Calculated properties

When the dissociation of adsorbed TaI₅ into adsorbed TaI₄ and I on the H-covered, Si-terminated TaSi₂(101̄2) surface (13.8 H nm⁻²) (1.53 nm² cell) is calculated with r²SCAN+rVV10//rev-vdW-DF2 (remark: the same calculation in rev-vdW-DF2 missed its lab check on clean surfaces' barriers; the surface itself rearranges; the layer rearranges into a higher form than its reference, and a lower one may exist; the clean surface was searched harder than the layer; it binds differently on the clean surface; the clean surface's value is doubtful), the coverage-induced shift of the transition-state energy from its clean-surface value, both relative to the gas phase is 2.21 eV.

We ran DD-RSH-CAM on Co on B's site in Al7BN8 (space group Cm) (an ordered alloy) (remark: this method missed its lab check on levels) and found that its spectral width of the emission at room temperature (e⁻ capture, initial q = 0) is 0.65 eV.

We ran HISS on O interstitial near the amorphous La₂O₃/amorphous SiO₂ interface (5.3 Å into the amorphous La2O3 from interface 1, bonded to 3 La + 1 O at charge +2, bonded to 4 La at charge -2) (remark: one site in one model; a metastable level in HSE06; the same calculation in HSE06 missed its lab check) and found that its +2/+1 trap level above the valence band edge of amorphous La₂O₃ is 2.40 eV and its +1/0 trap level above the valence band edge of amorphous La₂O₃ is 1.08 eV.

We ran ωB97M-V//r²SCAN+rVV10 on the reaction Co* + 2 Cl* + 2 HNMe2(g) → Co vacancy + Co(NMe2)2(g) + 2 HCl(g) at a top Co atom (originally bonded to 5 Cl) on CoCl₂(101̄4) facet (1.49 nm² cell) (remark: r2SCAN+rVV10 missed its lab check on which materials etch) and found that its energy of the overall reaction per atom removed is 5.53 eV.

We ran ωB97M-V with measured sublimation enthalpies and rev-vdW-DF2's formation energy of the solid on the reaction NiCp2(g) + SiH2I2(g) → NiSi(s) + 2 CpH(g) + I2(g) (remark: this method missed its lab check) and found that its 298 K reaction enthalpy is -0.48 eV.

We ran HSE06 on r²SCAN geometries on an O atom (bonded to 2 Ga and 1 Zn; 2.02 Å from the defect) at an O vacancy holding two H (charge +2; as one H on metal and a hydroxyl; the missing O was bonded to 2 Ga and 1 Zn; nearest metals Ga at 1.9 Å, Ga at 1.9 Å, Ga at 3.5 Å, Zn at 3.8 Å and Ga at 3.8 Å) in Ga-Zn-O in the amorphous phase (Ga:Zn at. ratio 1:1) (remark: such values missed their lab check; a learned potential made the glass; includes a lasting rearrangement of the glass) and found that its ¹⁷O quadrupolar coupling constant C_Q is 3.93 MHz.

When Mo(C6H6)2 adsorbed on bare W(110) (coverage 0.88 per nm², intact) is calculated with r²SCAN+rVV10 (remark: partly dissociated, with a bond stretched by over 18%), the q_ads (Bader, net) is -1.36 e.

We ran rev-vdW-DF2//r²SCAN+rVV10 on the reaction N-H* + ZrCp(NMe2)3 → N-Zr(C5H5)(NMe2)2* + HNMe2 (first ligand exchange) on TiN(111), with a full layer of NH in the places of the next N (0.93 nm² cell) (remark: r2SCAN+rVV10 missed its lab check on barriers; a lower path may exist; crowded by its periodic images) and found that its Ea from the adsorbed state is 1.59 eV, its transition state energy with respect to the isolated reactants is 0.78 eV and its reverse activation energy from the adsorbed products is 0.17 eV.

We ran r2SCAN meta-GGA on Ar in an interstitial position in RhSi (space group Pnma, #62) (another low site, Ar takes a site of Si and pushes that atom out, Ar next to 6 Rh and 1 Si, host Si displaced off the lattice sites, 0.51 Å from the nearest ideal Si site) and found that its lowest of the three local vibrational mode energies of Ar (host atoms fixed) is 27 meV, its second-lowest of the three local vibrational mode energies of Ar (host atoms fixed) is 27 meV and its highest vibrational mode energy ħω of Ar (host atoms fixed) is 38 meV.

When an In atom (bonded to 5 O; to 6 O without the defect; 3.66 Å from the defect) at interstitial H (charge -1; as H on metal; nearest metals In at 1.8 Å, In at 2.8 Å, Zn at 2.9 Å, Ga at 3.2 Å and In at 3.2 Å) in amorphous InGaZnO_x (In/Ga/Zn molar ratio 10/1/1) is calculated with LAK on r²SCAN geometries (remark: such values missed their lab check, which had only other elements; a learned potential made the glass; usually not the lowest form at this charge; includes a lasting rearrangement of the glass), the C_Q(¹¹⁵In) is -211 MHz.

We ran PBE0-D3(BJ)//ωB97X-D3(BJ) on Ti(CH₃CH(CH₃)O)4(g) + HI(g) → Ti(CH₃CH(CH₃)O)3I(g) + CH₃CH(CH₃)OH(g) (remark: the same calculation in ωB97M-V missed its lab check on activation energies; the saddle lies below the separated products) and found that its Δ‡H at 298 K (singlet PES, referenced to separated reactants) is -38.5 kJ/mol.

We ran r²SCAN ΔSCF on r²SCAN+rVV10 geometries on an N atom (bonded to N and O) of intact adsorbed N2O on clean GaN(101̄0) surface (coverage 1.01 per nm²) (remark: its lab check passed, but had no case like this) and found that its initial-state contribution to the substrate-referenced nitrogen 1s binding-energy shift is 2.40 eV.

When a C atom (in C14H18Ru; bonded to 3 H and C; one of 2 alike) of reacted Ru(EtCp)2 (rearranged) on bare Ru(0001) (coverage 0.99 per nm²) is calculated with PBEsol ΔSCF on r²SCAN+rVV10 geometries (remark: its lab check passed, but had no case like this; other products may be lower; the hole is probably overscreened in this small cell; a charge-transfer final state, so the main line may lie higher), the BE(C 1s) relative to the Fermi edge with single-line experimental calibration is 285.36 eV.

When the reaction Co(acac)3* → Co(CH3C(O)CHC(CH2)O)(acac)2* + H* on Co/Si-terminated CoSi(100) precovered with 14.1 Si per nm² (1.56 nm² cell, acac: acetylacetonate) is calculated with RPBE//rev-vdW-DF2 (remark: the surface itself rearranges; the reactant is unbound in this method, so this means little), the Ea from the adsorbed reactant is 0.73 eV.

When a complex of H in an interstitial position and a Mg substitutional on Zr in monoclinic ZrO₂ (space group P2₁/c, #14) (charge 0, spin 1/2, about C1 symmetry, nucleus: O with 1 H at 1.74 Å, 2 Zr at 2.07 to 2.12 Å and 1 Mg at 2.11 Å, 2.7 Å from the atom with the most spin) is calculated with HSE06 hybrid DFT (remark: this charge is never the stable one), the principal component of A(¹⁷O) with the smallest absolute value is -2.04 MHz, the ¹⁷O principal hyperfine coupling constant (middle by magnitude) is -2.24 MHz, the ¹⁷O principal hyperfine coupling constant (largest in magnitude) is -20.0 MHz and the core-polarization contribution to the ¹⁷O isotropic hyperfine coupling constant is 4.81 MHz.

We ran r²SCAN ΔSCF on r²SCAN+rVV10 geometries on a surface O atom (bonded to H and Zn, and to Ga of the adsorbate; 0.4 Å above the adsorbate-free surface's top heavy atom) beside the adsorbed product of the step O-H* + O-GaMe2* → (O)2GaMe* + CH4 (earlier: GaMe3 binds at O-H and loses Me as CH4) on hydroxylated wurtzite ZnO(0001), with 5.6 bridging OH per nm² (coverage 0.92 per nm²) (remark: its lab check passed, but had no case like this; the slab has an unscreened polarization field; the slab's own field lowers the top's lines by roughly 0.2 eV against the substrate's; the product may have lower forms) and found that its O 1s binding energy (referenced to the vacuum level of the adsorbate-free surface, calibrated to one measured line) is 534.71 eV, its EB(O 1s) − EB(substrate O 1s) is 1.43 eV and its initial-state contribution to the substrate-referenced oxygen 1s binding-energy shift is 0.38 eV.

When S on Ge's site next to Sn on Ge's site in diamond-cubic Ge (space group Fd-3m) (at the measured lattice, charge +2, atom: S with 3 Ge at 2.49 to 2.50 Å and 1 Sn at 2.65 Å, part of the defect) is calculated with r²SCAN ΔSCF (remark: such values missed their lab check, which had only other elements; one k-point can split like atoms by about 0.3 eV), the initial-state S 2p binding-energy shift with respect to the S_Ge defect with charge 0 is 1.24 eV.

We ran r²SCAN+rVV10 on initially clean monoclinic WO₃(001) with 2.8 O per nm² each replaced by 2 F (1.08 nm² cell) and found that its ΔE_vac vs. the unmodified surface (referenced to the potential deep in the slab) is 0.91 eV.

We ran PBEsol ΔSCF on r²SCAN+rVV10 geometries on a surface Al atom (bonded to 3 O, and to O of the adsorbate; 0.6 Å below the adsorbate-free surface's top heavy atom) beside reacted MeOH (split into CH3O (on Al) and H (on O)) on bare a-Al₂O₃ (coverage 0.90 per nm²) (remark: one small patch, and a learned potential made the glass; its calibration, in a metal, may not carry over; other products may be lower) and found that its Al 2p3/2 binding energy (referenced to the vacuum level of the adsorbate-free surface, calibrated to one measured line) is 79.83 eV.

When Zn_Hf point defect close to the interface of amorphous HfO₂ on amorphous InGa₃Zn₂O₈ (0.1 Å into the amorphous InGa3Zn2O8 from interface 1, at a site bonded to 6 O) is calculated with HSE06 hybrid DFT (remark: one site in one model; includes a wider rearrangement of the stack; involves a charge at which the stack's own anions bond to each other; not converged with the cell's size; its depth differs with its charge; this method missed its lab check), the +1/-2 trap level above the valence band edge of amorphous InGa₃Zn₂O₈ is 1.71 eV, the trap depth below the conduction band of amorphous InGa₃Zn₂O₈, +1/-2 transition is 1.15 eV, the +1/-2 trap level above the valence band edge of amorphous HfO₂ is 1.15 eV and the trap depth below the conduction band of amorphous HfO₂, +1/-2 transition is 4.41 eV.

When the band of the O-H stretch of OH bonded to Si (one mode per cell) at the reacting site before the step O-SiMe3* + SiH2(NEt2)2 → O-SiH2(NEt2)* + SiMe3(NEt2) (earlier: SiMe3(NMe2) binds at O-H and loses NMe2 as HNMe2) on α-cristobalite SiO2(101) with 4.9 single silanols per nm² (1.6 nm² cell) is calculated with r²SCAN+rVV10 (remark: such values missed their lab check in r2SCAN+rVV10), the harmonic frequency is 3783 cm-1, the ν_anh (Morse estimate) is 3595 cm-1 and the ν̃_harm with H replaced by ²H is 2755 cm-1.

We ran r2SCAN meta-GGA on Os diffusing by the vacancy mechanism in AlMo₃ (space group Pm3̄n, #223) (on Mo's site, paired with a vacancy of Mo) (remark: this method missed its lab check; an upper bound) and found that its extrinsic diffusion activation energy (fixed vacancy concentration) is 3.16 eV.

We ran HSE06 + one-dimensional multiphonon theory on a complex of an As vacancy and an O substitutional on As in GaAs (net spin 1 μB at charge +1 and 0 μB at charge 0, in a metastable form at charge +1) (remark: one charge is never the lowest (negative U); one vibration describes it poorly; from an extrapolated curve; such values missed their lab check badly, and real capture can be far faster) and found that its σp (direct multiphonon, 300 K, q = 0) is 8e-15 cm², its σp (direct multiphonon, 150 K, q = 0) is 1.2e-14 cm², its σp (direct multiphonon, 450 K, q = 0) is 5.9e-15 cm², its hole trapping coefficient at room temperature via direct multiphonon emission, trap charge state 0 prior to capture is 1.2e-07 cm³/s and its local Arrhenius activation energy of the cross-section for capturing a hole at charge 0, near 300 K is -0.02 eV.

When a gain peak (mostly the symmetric Si-H stretch of SiH2 bonded to Cl and Ge) in the infrared difference spectrum (after less before, reacting groups only, field normal to the surface, 20 cm-1 line width) of the step SiH3Cl(g) → SiH2Cl* + H* (at neighbouring atoms of two dimers in one row (bare Si and bare Ge)) on bare Si(001) slab with the (2×1) reconstruction (2.4 nm² cell) is calculated with r²SCAN+rVV10 (remark: the product may have lower forms), the harmonic frequency is 2212 cm-1.

We ran RPBE on Nb at the Ru(0001)/Ta-terminated WC-type TaN(0001) coincidence interface (one solute atom per 1.01 nm², matched at 16:13 surface cells, rotated by 13.9°, TaN strained by 2.2% and 2.2%) (remark: the same calculation in r2SCAN missed its lab check; an idealized interface, with no sites tried inside the TaN; the conductor would break within itself first) and found that its Rice-Wang change in work of separation per solute atom, solute on the TaN fracture surface (negative if embrittling) is 1.28 eV.

When one sulfur atom introduced into the amorphous WSi₂ structure (in one cell, at the most stable site, with nearby atoms W 2.34, W 2.40, W 2.40, Si 2.41 Å away, without zero-point energy) is calculated with PBEsol on rescaled r²SCAN geometries (remark: not checked against measurements; a most stable site has a host atom moved to another place, and a lower one may have been missed; a learned potential made the glass), the incorporation energy per atom at the most stable site (triplet S₂ gas reference) is -1.25 eV.

When an O atom (bonded to 3 Ga; 3.62 Å from the defect) at an O vacancy holding two H (charge +2; as one H on metal and a hydroxyl; the missing O was bonded to 1 In and 2 Ga; nearest metals Ga at 1.8 Å, Ga at 1.9 Å, In at 2.5 Å, Ga at 3.2 Å and Ga at 3.6 Å) in In-Ga-O in the amorphous phase (In:Ga at. ratio 1:5) is calculated with r2SCAN meta-GGA (remark: such values missed their lab check; a learned potential made the glass), the ¹⁷O quadrupolar coupling constant C_Q is 6.14 MHz and the quadrupole asymmetry parameter η is 0.24.

When a complex of a Zr substitutional on Al and a Ca substitutional on Al in AlN (charge +1, spin 1/2, about C1 symmetry, nucleus: Zr with 4 N at 1.99 to 2.07 Å, part of the defect, 4.73 Å from the atom with the most spin) is calculated with DD-PBE0 on HSE06 geometries (remark: the isotropic part is numerically unsure by about 3 MHz; the isotropic part lacks core polarization), the a_iso(⁹¹Zr) is 0.08 MHz.

When a surface O atom (bonded to H, and to C of the adsorbate; accepting an H bond from O, donating an H bond to O; 1.4 Å above the adsorbate-free surface's top heavy atom) beside reacted acetone (turned into C3H7O2 (with OH from the slab, on Ti)) on hydroxylated (001) face of anatase-phase TiO₂ bearing 4.7 terminal OH groups per square nanometer (coverage 0.78 per nm²) is calculated with HSE06 ΔSCF on r²SCAN+rVV10 geometries (remark: the real surface's full reconstruction is left out; other products may be lower), the O 1s binding energy (referenced to the vacuum level of the adsorbate-free surface, calibrated to one measured line) is 538.28 eV and the EB(O 1s) − EB(substrate O 1s) is 2.53 eV.

We ran HSE06 on r²SCAN geometries on an In atom (with a share of the trapped electrons; neighbours O at 2.06, 2.14 and 2.16 Å; nearest metal Ga at 2.66 Å; 1.77 Å from the defect) at an O vacancy with one H 2.3 Å away (charge -1; as H on metal; the missing O was bonded to 1 In, 1 Ga and 1 Zn; the metals nearest to the vacant site are Ga at 1.6 Å, In at 1.8 Å, Zn at 2.6 Å, Zn at 2.9 Å and Ga at 3.4 Å) in amorphous InGaZnO_x (In/Ga/Zn molar ratio 2/1/1) (remark: such values missed their lab check, which had only other elements; a learned potential made the glass; metals trap two of the electrons, and in HSE06 such forms are almost never as stable as charge +1) and found that its C_Q(¹¹⁵In) is -200 MHz and its quadrupole asymmetry parameter η is 0.59.

When the etch step CH2F2(g) → CH2F (on 1 La and 1 O) + F (on 3 La), with the surface's La-O formed (CH2F2 breaking its C-F bond) on bare (0001) surface of hexagonal La₂O₃ (1.20 nm² cell) is calculated with transition-state theory on rev-vdW-DF2//r²SCAN+rVV10 (remark: not checked against measurements; a lower path may exist), the log10 reaction rate (s⁻¹ per free site, from gas, 1 Torr, 25 °C) is -24.7, the log10 reaction rate (s⁻¹ per free site, from gas, 1 Torr, 250 °C) is -13.1, the log10 reaction rate (s⁻¹ per free site, from gas, 1 Torr, 600 °C) is -6.8, the log₁₀[k(25 °C)/s⁻¹] for reaction from the adsorbed complex is -18.5, the log₁₀[k(250 °C)/s⁻¹] for reaction from the adsorbed complex is -5.0 and the log₁₀[k(600 °C)/s⁻¹] for reaction from the adsorbed complex is 2.2.

When gaseous Co(O2CH) (name: (formato)cobalt) is calculated with binary-encounter-Bethe (BEB) theory on Hartree-Fock orbitals with an ωB97M-V threshold (remark: not checked against measurements), the total electron-impact ionization cross section at the peak is 8.21 Å².